Calculated properties

When the reaction HfCl4 → HfCl3* + Cl* at a full inhibitor layer of CF3COOH (bound by CF3COOH → C2OF3* + O* + ½ H2; 3.4 per nm²), less one molecule per cell, on clean tungsten (110) surface (1.48 nm² periodic slab model) is calculated with r2SCAN+rVV10 (remark: an unconfirmed saddle), the transition-state Hf–Cl distance (reacting atoms) is 2.75 angstrom, the transition-state Hf–W distance (reacting atoms) is 3.14 angstrom and the transition-state Cl–W distance (reacting atoms) is 2.98 angstrom. When the reaction HfCp2Cl2 → Hf(C5H5)2Cl* + Cl* (HfCp2Cl2 = dichlorobis(cyclopentadienyl)hafnium) at a full inhibitor layer of acetic acid (bound by AcOH → C2H3O2* + ½ H2; 6.7 per nm²), less one molecule per cell, on clean copper (111) surface (1.48 nm² periodic slab model) is calculated with r2SCAN+rVV10 (remark: the inhibitors move aside, over an unknown barrier), the transition-state Hf–Cl distance (reacting atoms) is 3.64 angstrom and the transition-state Cl–Cu distance (reacting atoms) is 2.42 angstrom. We ran r2SCAN+rVV10 on the reaction HfCpCl3 → Hf(C5H5)Cl2* + Cl* (HfCpCl3 = trichloro(cyclopentadienyl)hafnium) at a full inhibitor layer of butanethiol (bound by BuSH → C4H9S* + ½ H2; 5.7 per nm²), less one molecule per cell, on clean ruthenium (0001) surface (1.57 nm² periodic slab model) (remark: the inhibitors move aside, over an unknown barrier) and found that its transition-state Hf–Cl distance (reacting atoms) is 3.15 angstrom, its transition-state Hf–Ru distance (reacting atoms) is 2.70 angstrom and its transition-state Cl–Ru distance (reacting atoms) is 2.37 angstrom.